{"compound": "diamond cubic Si", "space_group": "Fd-3m", "system": "Sn on Si's site next to interstitial Fe, charge +1, spin 3/2, about C2v symmetry, nucleus: Si with 4 Si at 2.33 to 2.36 Å, 4.8 Å from the atom with the most spin, mean of 2 alike", "method": "r2SCAN on HSE06 geometries", "remark": "the isotropic part lacks core polarization", "²⁹Si Fermi contact term [MHz]": -2.50, "A_dip(²⁹Si) (A∥ = A_iso + 2A_dip) [MHz]": -1.02}